First-principles data

| formula | space group | system | theory | remark | result |
|---|---|---|---|---|---|
| Hf<sub>3</sub>Se<sub>5</sub>Te | R3 | - | LDA | doubtful: it includes the strain energy of another functional's geometry | E<sub>f</sub> -1.23 eV/atom |
| CaBaCO<sub>3</sub>F<sub>2</sub> | P6<sub>3</sub>/mmc | - | PBEsol | - | E<sub>f</sub> -2.92 eV/atom |
| Y<sub>3</sub>Se<sub>2</sub>SF<sub>3</sub> | R32 | - | r2SCAN+D3(BJ) | - | E<sub>f</sub> -3.28 eV/atom |
| Al<sub>4</sub>GaN<sub>5</sub> | Imm2 | - | SCAN | doubtful: it includes the strain energy of another functional's geometry | E<sub>f</sub> -1.48 eV/atom |
| TlHgF<sub>6</sub> | P-1 | - | rVV10 | - | bulk modulus B 30 GPa |
| Zn<sub>2</sub>SeTe | P-4m2 | - | r2SCAN+D3(BJ) | - | atomic volume 25.2 Å³/atom |
| Cu<sub>2</sub>SrO<sub>2</sub> | I4<sub>1</sub>/amd | under uniaxial strain of +0.8% in the [110] direction | r²SCAN | - | lowest q = 0 optical phonon frequency ν<sub>opt</sub> (minus sign if imaginary) 56.70 cm⁻¹; average ε<sub>∞</sub> 5.552; direction-averaged n(0) 2.356 |
| Mn<sub>2</sub>GeSe<sub>4</sub> | Cmmm | - | PBEsol+DMFT | not the ground state | largest paramagnetic-state d-shell local moment at long times 4.344 μ_B; max. d-shell μ<sub>inst</sub> 4.403 μ_B |